Simulation summary

Crystal & Space group & System & Theory & Computed band gap [eV] \\
\hline
hexagonal RuN$_3$O$_3$Br & P6$_3$mc & - & HSE06+D3 & 2.15 \\
tetragonal Ag$_6$CdGa & P4/mmm & at the lattice parameters of Ag$_6$ZnGa & r²SCAN+SOC & 0.00 \\